{"compound": "ordered MgS₀.₅Se₀.₅", "space_group": "R3̄m, No. 166", "method": "evGW0@r2SCAN", "computed smallest direct gap [eV]": 4.469}